DFT results

Task: estimate the HSE06, with the vacuum from r2SCAN+rVV10 result for a (0001)-oriented bismuth trichloride surface [P-3].
Answer: ionisation energy by HSE06 7.97 eV and electron affinity by HSE06 at the most stable face 3.30 eV

Task: estimate the HSE result for mercury titanate [R-3c].
Answer: calculated least direct gap 2.82 eV

Task: estimate the r²SCAN result for CsRbZnO2 [Ima2].
Answer: density 5.06 g/cm³ and cohesive energy 3.13 eV/atom

Task: estimate the r²SCAN result for ScCu2PbP2 [P-3m1].
Answer: net moment 0.0 μB/atom

Q: What does HSE (33% exact exchange) defect and phase energies in mass action give for ZnSe–ZnS mixed crystal with 7% ZnS and N impurities at a density of 10^16.35 cm⁻³ (growth conditions: 1000 °C, anion share 0.18) (remark: in holes, at the solubility limit)?
A: The log10 of the doping limit per cm³ is 16.53.

Q: What does TASK give for LiAlTiO4 [Imma]?
A: The calculated band gap is 3.5 eV.

Task: estimate the PBEsol result for HfO2: monoclinic HfO2 with 2 N and 1 Si added, and 1 Hf and 1 O removed, structure c98f08.
Answer: energy from the start -0.23 eV

Q: What does r²SCAN give for Ba2MgTeO6 [Fm-3m]?
A: The density is 6.44 g/cm³, the energy above competing phases is -77 meV/atom and the cohesive energy is 5.03 eV/atom.